With PBEsol ΔSCF on r²SCAN+rVV10 geometries, we obtain for an F atom (bonded to Zr of the surface) of the adsorbed product of the step WF5* → WF4* + F* (earlier: WF6 dissociates at its bond to F) on bare monoclinic-phase ZrO₂ (-111) substrate (at a coverage of 0.75/nm²) (remark: not checked against measurements; the product may have lower forms) a chemical shift ΔEb of the fluorine 1s binding energy relative to fluorine bonded to tungsten in WF₆ vapour of -4.57 eV.

Calculations on an F atom (in C5H5F3O2; bonded to C; one of 3 alike) of reacted trifluoroacetylacetone (enol) (turned into C6H8F3O2 (with CH3 from the slab, on Si)) on SiO₂(101) (α-cristobalite, OSiMe3: 2.4 nm⁻², OH: 2.4 nm⁻²) (at a coverage of 0.61/nm²) with r²SCAN ΔSCF on r²SCAN+rVV10 geometries (remark: not checked against measurements; one of several forms of this termination; other products may be lower) yield a core-level F 1s binding-energy shift (relative to F bonded to C in gaseous Htfac) of -1.33 eV, an initial-state part of the F 1s shift (relative to F bonded to C in gaseous Htfac) of -0.57 eV and a final-state (screening) part of the F 1s shift (relative to F bonded to C in gaseous Htfac) of -0.76 eV.

With r²SCAN ΔSCF on r²SCAN+rVV10 geometries, we obtain for an F atom (bonded to Si of the surface) of reacted NF3 (split into FN (on Ge and Si), F (on Si) and F (on Ge)) on Si0.5Ge0.5(100)-(2×1), with one Cl on each dimer atom (coverage 0.82 per nm²) (remark: not checked against measurements; one random arrangement of the alloy; other products may be lower) a chemical shift ΔEb of the fluorine 1s binding energy relative to fluorine bonded to nitrogen in NF₃ vapour of -3.24 eV, an initial-state contribution to the fluorine 1s chemical shift from fluorine bonded to nitrogen in NF₃ vapour of -0.71 eV and a final-state term of ΔBE(F 1s) vs. gas-phase NF₃ (reference F bonded to N) of -2.53 eV.

With HSE06 ΔSCF on r²SCAN+rVV10 geometries, we obtain for an F atom (in F5W; bonded to W; F-W 1.87 Å) of the adsorbed product of the step O-H* + WF6 → O-WF5* + HF on GaAs(110) with one OH adsorbed at each top-layer Ga site and one H at each top-layer As site (at a coverage of 0.74/nm²) (remark: not checked against measurements; the surface is metastable, as it has a lower form; the product may have lower forms; less sure, as electrons probably drifted into a level that the hole pulls down) a chemical shift ΔEb of the fluorine 1s binding energy relative to fluorine bonded to tungsten in WF₆ vapour of -3.65 eV.

With PBEsol ΔSCF on r²SCAN+rVV10 geometries, we obtain for an F atom (bonded to 2 Zn of the surface) of reacted F2 (split into 2 × F (on Zn)) on fluorinated wurtzite-phase ZnO(10-10) carrying 11.9 F/nm² (at a coverage of 0.75/nm²) (remark: not checked against measurements; the surface is metastable, as it has a lower form; other products may be lower) a F 1s binding energy shift relative to F bonded to F in gas-phase F₂ of -5.63 eV.

Calculations on an F atom (bonded to Ta, and to Si of the surface) of intact adsorbed TaF5 on pristine (010) facet of Pnma NiSi (smallest lattice constant b) (at a coverage of 0.89/nm²) with RPBE ΔSCF on r²SCAN+rVV10 geometries (remark: not checked against measurements; the thin slab distorts; the surface is metastable, as it has a lower form; partly dissociated, with a bond stretched by over 18%; at best metastable, as a reacted form is lower) yield a ΔEB(F 1s) + Φ(adsorbate-free surface), relative to the average over 5 F bonded to Ta in gaseous TaF₅ of -2.36 eV.

With r²SCAN ΔSCF on r²SCAN+rVV10 geometries, we obtain for an F atom (bonded to Mo; one of 3 alike) of intact adsorbed MoF6 on non-crystalline HfO₂ carrying 6.7 fluorine atoms per nm² of surface (at a coverage of 0.84/nm²) (remark: not checked against measurements; one small patch, and a learned potential made the glass; the surface is metastable, as it has a lower form; a bond of the surface opens; less sure, as electrons probably drifted into a level that the hole pulls down) a chemical shift ΔEb of the fluorine 1s binding energy relative to fluorine bonded to molybdenum in MoF₆ vapour of -2.51 eV and a final-state term of ΔBE(F 1s) vs. gas-phase MoF₆ (reference F bonded to Mo) of -1.41 eV.